DFT results

HSE06 ΔSCF on r2SCAN+rVV10 geometries predicts that an I atom (bonded to Hf of the surface; accepting an H bond from O) of reacted HI (split into I (on Hf) and H (on O)) on clean monoclinic HfO<sub>2</sub>(-111) surface (adsorption density 0.76 nm⁻²) (remark: not checked against measurements; other products may be lower) has an I 3d5/2 binding energy minus that of I bonded to H in gaseous HI of -3.40 eV. r2SCAN ΔSCF predicts that an In atom (neighbours O at 2.08, 2.16, 2.20 and 2.29 Å; H at 1.79 Å; nearest metal In at 3.01 Å; 1.79 Å from the defect) at an O vacancy holding two H (charge 0; as two H on metals; the missing O was bonded to 4 In; nearest metals In at 2.1 Å, In at 2.2 Å, In at 2.5 Å, In at 2.5 Å and Ga at 3.6 Å) in amorphous In-Ga-Zn oxide (In:Ga:Zn = 3:1:2) (remark: not checked against measurements; a learned potential made the glass) has an In 3d binding energy relative to the average for indium in the defect-free film of 0.20 eV. r2SCAN+rVV10 predicts that the reaction O-Ti(OMe)3* + H2O → O-Ti(OH)(OMe)2* + MeOH (co-reactant's ligand exchange; following O-H* + Ti(OMe)4 → O-Ti(OMe)3* + MeOH; the grafted Ti is bonded to one O and one OH of the surface) on α-cristobalite SiO<sub>2</sub>(101) surface with 4.9 single silanol groups/nm² (calculated in a cell of 1.63 square nanometers) has a Ti–O interatomic distance for the new bond in the product structure of 1.83 angstrom and a H–O interatomic distance for the new bond in the product structure of 0.98 angstrom. r2SCAN+rVV10 gives the etch step (*N)2(*NH)SiF + HCl(g) → (*N)(*NH)SiClF + *NH (HCl breaking the Si-N back bond (to *N)) on amorphous Si3N4 with 4.3 F and 4.3 NH per nm² (at the Si that starts bonded to F at 1.59, N at 1.69, N at 1.80 and N at 1.84 Å, whose 1.80 Å bond breaks, 1.16 nm² cell) (remark: a ligand bridges two atoms, which the equation doesn't show; its edge-sharing tetrahedra may be unusually reactive; one patch of a glass that a learned potential made; one site of one small amorphous model; the surface is metastable, as it has a lower form) an interatomic distance between the newly bonded Si and Cl atoms in the product of 2.16 angstrom and an interatomic distance between the newly bonded N and H atoms in the product of 1.02 angstrom. r2SCAN+rVV10 predicts that polar orthorhombic (Pca21) ZrO2 with Ce on 12.5% of the cation sites (clamped to the polar phase's (111) plane at +2% biaxial strain, in its own lowest orientation, one quasi-random Zr28Ce4O64 cell) has an effective coordination number around Ce of 6.7, a mean interatomic distance from Ce to its bonded neighbors of 2.284 angstrom, an effective coordination number around Zr of 6.6, a mean interatomic distance from Zr to its bonded neighbors of 2.157 angstrom, an effective coordination number around O of 3.3 and a mean interatomic distance from O to its bonded neighbors of 2.169 angstrom. PBEsol ΔSCF on r2SCAN+rVV10 geometries gives a Cl atom (bonded to Cl) of intact adsorbed Cl2 on bare monoclinic ZrO2(-111) (coverage 0.75 per nm²) (remark: its lab check passed, but had no case like this; at best metastable, as a reacted form is lower; less sure, as electrons probably drifted into a level that the hole pulls down) a Cl 2p3/2 binding energy (referenced to the vacuum level of the adsorbate-free surface, calibrated to one measured line) of 204.89 eV. harmonic transition-state theory on optB88-vdW//rev-vdW-DF2 predicts that the reaction Rh(Cp)* → Rh* + (Cp)* on Rh(211) (remark: the same calculation in rev-vdW-DF2 missed its lab check on barriers; an adsorbate's ring lies on the surface, and has nearly left its metal) has a log10 of the forward rate coefficient in s⁻¹ at 200 °C of 8.1, a log10 of the forward rate coefficient in s⁻¹ at 300 °C of 8.9 and a log10 of the forward rate coefficient in s⁻¹ at 400 °C of 9.5.